Computed values

Formula	System	Method	Remark	Result
AlAs(110) clean surface	reaction As2(g) → As2* (adsorption of a growth species), 1.36 nm² slab cell	HSE06-D3(BJ)//r²SCAN+rVV10	not checked against measurements	adsorption energy E$_{ad}$ (more negative means stronger binding) -1.83 eV
AlMe2Cl-adsorbed Si(111) slab with one Cl atom on each top Si atom	molecular adsorption, coverage 0.87 nm⁻²	r²SCAN+rVV10	not checked against measurements	adsorption energy relative to half a free dimethylaluminium chloride molecule, [AlMe2Cl]2 0.34 eV
Cl adatom on the Si-terminated CoSi$_2$(111) surface	2.0 Cl/nm², most stable site	rev-vdW-DF2	this method missed its lab check on pure metals; the thin clean slab is slightly more stable with its upper planes slid	adsorption energy (Cl taken from gaseous HCl minus ½ H2, negative if exothermic) -0.95 eV
AlCl3 on the silanol-free α-quartz SiO2(0001) surface terminated by Si–O–Si bridges	coverage 0.70 per nm², intact	RPBE-D3//r²SCAN+rVV10	not checked against measurements	adsorption energy E$_{ads}$, with ½ E(Al$_2$Cl$_6$) as the adsorbate reference 0.01 eV
adatom of sulfur on the NiSi(111) surface terminated by a mixed nickel–silicon layer	axes b < a < c, 1.3 S atoms/nm², most stable site	r²SCAN+rVV10 on rescaled rev-vdW-DF2 geometries	the same calculation in rev-vdW-DF2 missed its lab check on pure metals	sulfur chemisorption energy (gas reference: H$_2$S minus H$_2$, exothermic negative) -1.39 eV
AlMe3 adsorbed on β-Si3N4(0001) with 6.0 Si-H and 6.0 NH per nm²	coverage 0.67 per nm², intact	RPBE-D3//r²SCAN+rVV10	not checked against measurements	E$_{ads}$ (vs. ½ Al2Me6) -0.49 eV
AlMe3 adsorbed on chlorinated α-Al2O3(0001), with 5.1 terminal Cl and 5.1 bridging OH per nm²	molecular adsorption, coverage 0.73 nm⁻²	RPBE-D3//r²SCAN+rVV10	not checked against measurements; at best metastable, as a reacted form is lower in r2SCAN+rVV10	E$_{ads}$ (vs. ½ Al2Me6) 0.00 eV
Me3Al on the unpassivated Ta(110) surface	molecular adsorption, coverage 0.81 nm⁻²	vdW-DF2	the same calculation in r2SCAN+rVV10 missed its lab check; at best metastable, as a reacted form is lower in r2SCAN+rVV10	E$_{ads}$ (vs. ½ Al2Me6) -0.57 eV
AlMe2Cl adsorbed on bare anatase TiO2(001)	molecular adsorption, coverage 0.78 nm⁻²	rev-vdW-DF2//r²SCAN+rVV10	not checked against measurements; the real surface's reconstruction is left out; at best metastable, as a reacted form is lower in r2SCAN+rVV10	adsorption energy relative to half a free dimethylaluminium chloride molecule, [AlMe2Cl]2 -1.90 eV
AlMe3 adsorbed on GaN(0001), with NH2 on three in four of the top Ga atoms and NH3 on the rest	molecular adsorption, coverage 0.95 nm⁻²	r²SCAN+rVV10	not checked against measurements; the slab has an unscreened polarization field	E$_{ads}$ (vs. ½ Al2Me6) -0.59 eV
TMA/InAs(110) (clean surface)	molecular adsorption, coverage 0.64 nm⁻²	HSE06-D3//r²SCAN+rVV10	the same calculation in r2SCAN+rVV10 missed its lab check	E$_{ads}$ (vs. ½ Al2Me6) -0.88 eV
AlMe3 adsorbed on bare rutile SnO2(110)	molecular adsorption, coverage 0.78 nm⁻²	HSE06-D3//r²SCAN+rVV10	not checked against measurements; the gap nearly closes, so it's sensitive to the cell and method; depends on the slab's thickness; at best metastable, as a reacted form is lower in r2SCAN+rVV10	E$_{ads}$ (vs. ½ Al2Me6) -1.25 eV
atomic N on the Si-terminated hexagonal MoSi2(10-11) surface	1.4 N atoms/nm², most stable site	rev-vdW-DF2	this method missed its lab check on pure metals	E$_{ad}$ of N with μ_N = E(NH$_3$) − (3/2) E(H$_2$) (gas-phase molecules, negative if exothermic) 0.33 eV
one He atom on free-standing graphene with a divacancy	-	RPBE-D3(0) on r²SCAN+rVV10 geometries	r2SCAN+rVV10 missed its lab check on the few such cases measured	energy of physisorption (negative if energetically favourable) -0.027 eV
Me3Al on the unpassivated Re(0001) surface	molecular adsorption, coverage 0.95 nm⁻²	r²SCAN+rVV10	this method missed its lab check	E$_{ads}$ (vs. ½ Al2Me6) -1.63 eV
AlMe2Cl adsorbed on bare Al(111)	coverage 0.91 per nm², intact	r²SCAN+rVV10	this method missed its lab check	adsorption energy relative to half a free dimethylaluminium chloride molecule, [AlMe2Cl]2 -0.19 eV
AlCl3 adsorbed on fluorinated monoclinic ZrO2(001), with 7.5 bridging F per nm²	coverage 0.93 per nm², intact	HSE06-D3//r²SCAN+rVV10	not checked against measurements	adsorption energy E$_{ads}$, with ½ E(Al$_2$Cl$_6$) as the adsorbate reference -1.73 eV
AlMe3 adsorbed on hydroxylated wurtzite ZnO(0001), with 5.6 bridging OH per nm²	molecular adsorption, coverage 0.92 nm⁻²	rev-vdW-DF2//r²SCAN+rVV10	not checked against measurements; partly dissociated, with a bond stretched by over 18%; the slab has an unscreened polarization field; at best metastable, as a reacted form is lower in r2SCAN+rVV10; a bond of the surface opens	E$_{ads}$ (vs. ½ Al2Me6) -1.49 eV
BH3 adsorbed on bare RuAl(110)	coverage 1.00 per nm², intact	vdW-DF2	the same calculation in r2SCAN+rVV10 missed its lab check; partly dissociated, with a bond stretched by over 18%	adsorption energy E$_{ads}$, with ½ E(B$_2$H$_6$) as the adsorbate reference -0.85 eV
hydrogen-terminated (001) surface of GaP with 2×2 periodicity	reaction InCl(g) → InCl* (adsorption of a growth species), one H on each dimer, 1.18 nm² cell	rev-vdW-DF2//r²SCAN+rVV10	not checked against measurements	adsorption energy (negative if bound) -0.77 eV
AlCl3 on θ-TaN(0001) capped by one full layer of NH standing in for the next N layer	coverage 1.12 per nm², intact	r²SCAN+rVV10	not checked against measurements; an idealized termination; a bond of the surface opens	adsorption energy E$_{ads}$, with ½ E(Al$_2$Cl$_6$) as the adsorbate reference -1.34 eV
atomic Si on the Al/Co-terminated CoAl(110) surface	1.5 Si atoms/nm², most stable site	BEEF-vdW on rescaled rev-vdW-DF2 geometries	the same calculation in rev-vdW-DF2 missed its lab check on pure metals; metastable, as a structure with a displaced host atom lies lower	adsorption energy (Si taken from solid Si, negative if exothermic) -0.36 eV
atomic fluorine on Rh(111)	1.8 F/nm², most stable site	RPBE on rescaled rev-vdW-DF2 geometries	the same calculation in rev-vdW-DF2 missed its lab check on pure metals	adsorption energy (F taken from gaseous HF minus ½ H2, negative if exothermic) 0.32 eV
AlMe3 adsorbed on bare zinc-blende ZnS(110)	coverage 0.82 per nm², intact	ωB97M-V//r²SCAN+rVV10	the same calculation in r2SCAN+rVV10 missed its lab check	E$_{ads}$ (vs. ½ Al2Me6) -0.67 eV
AlMe3 adsorbed on GaAs(100)-(2×2), ending in As-S pairs	coverage 0.78 per nm², intact	RPBE-D3//r²SCAN+rVV10	not checked against measurements; at best metastable, as a reacted form is lower in r2SCAN+rVV10	E$_{ads}$ (vs. ½ Al2Me6) -0.47 eV
adatom of fluorine on the IrAl(110) surface terminated by a mixed aluminum–iridium layer	2.0 F/nm², most stable site	BEEF-vdW on rescaled rev-vdW-DF2 geometries	the same calculation in rev-vdW-DF2 missed its lab check on pure metals; has an imaginary mode, so a lower structure may lie near	adsorption energy (F taken from gaseous HF minus ½ H2, negative if exothermic) -0.83 eV
atomic N on the Si-terminated C54-TiSi2(111) surface	axes a < b < c, 1.5 N atoms/nm², most stable site	BEEF-vdW on rescaled rev-vdW-DF2 geometries	the same calculation in rev-vdW-DF2 missed its lab check on pure metals; the clean surface is partly reconstructed	E$_{ad}$ of N with μ_N = E(NH$_3$) − (3/2) E(H$_2$) (gas-phase molecules, negative if exothermic) -0.26 eV
AlMe3 adsorbed on bare TiN(100)	coverage 0.86 per nm², intact	r²SCAN+rVV10	this method missed its lab check	E$_{ads}$ (vs. ½ Al2Me6) -1.59 eV
one Ar atom on free-standing graphene with a divacancy whose 4 rim atoms are replaced by O	-	RPBE-D3(0) on r²SCAN+rVV10 geometries	r2SCAN+rVV10 missed its lab check on the few such cases measured	energy of physisorption (negative if energetically favourable) -0.088 eV
AlMe3 adsorbed on bare Ru(10-10)	coverage 1.09 per nm², intact	r²SCAN+rVV10	this method missed its lab check; partly dissociated, with a bond stretched by over 18%; at best metastable, as a reacted form is lower in r2SCAN+rVV10	E$_{ads}$ (vs. ½ Al2Me6) -2.40 eV
AlMe2Cl adsorbed on the bare TiC(100) surface	molecular adsorption, coverage 0.82 nm⁻²	r²SCAN+rVV10 in VASP	this method missed its lab check	adsorption energy relative to half a free dimethylaluminium chloride molecule, [AlMe2Cl]2 -1.39 eV
AlMe3 adsorbed on hydroxylated monoclinic HfO2(-111), with 2.3 terminal OH, 2.3 bridging OH and 2.3 H2O per nm²	molecular adsorption, coverage 0.76 nm⁻²	HSE06-D3//r²SCAN+rVV10	not checked against measurements; a bond of the surface opens	E$_{ads}$ (vs. ½ Al2Me6) -1.16 eV